{"compound": "CaFe₂P₂", "system": "thin (101)-oriented layer, about 7 Å thick, with As for the outermost P", "method": "r2SCAN meta-GGA", "N(E) within ~0.2 eV of EF [states/eV per atom]": 0.623, "spin polarization near EF [%]": 16.85, "max. atomic spin moment ms [μ_B]": 2.481}
{"compound": "Ga8Se5S3", "system": "sheet", "method": "PBEsol+D3(BJ)", "ionisation energy [eV]": 6.0}
{"compound": "In₂Ga₂SSe₃", "space_group": "P3m1, no. 156", "system": "As incorporated on the Se sublattice (site 2 of 3), 16.7% As", "method": "vdW-DF-cx", "calculated E_LUMO − E_HOMO [eV]": 0.000}
{"compound": "Ti₂Cl₃Br₃", "system": "2D sheet", "method": "r²SCAN+rVV10", "remark": "doubtful", "electron affinity χ [eV]": 5.2}
{"compound": "(100)-oriented In₃Ga₂ surface", "space_group": "I4/mmm, no. 139", "system": "3.4 Å film", "method": "PET-OMat-S (machine-learned potential)", "γ_surf [J/m2]": 0.5}
{"compound": "SnBi2SeS2", "space_group": "Immm", "method": "DFT (PBE)", "density [g/cm³]": 7.111, "mean NN distance [Å]": 2.944, "unit cell dimension a [Å]": 4.583, "b lattice parameter [Å]": 5.992, "unit-cell parameter c [Å]": 11.56, "avg. distance from Se to its 6 NNs [Å]": 3.037}
{"compound": "IrPt", "space_group": "R3̄m, no. 166", "system": "neutral Pt-on-Ir antisite defect, 32-atom cell", "method": "DFT (PBEsol)", "N(E) within ~0.4 eV of EF [states/eV per atom]": 1.296}
{"compound": "NaInH2O2", "space_group": "C2", "method": "DFT (PBE)", "unit cell dimension a [Å]": 7.095, "b lattice parameter [Å]": 7.084, "unit-cell parameter c [Å]": 3.033, "density [g/cm³]": 3.747, "mean NN distance [Å]": 1.478, "avg. distance from In to its 14 NNs [Å]": 2.834}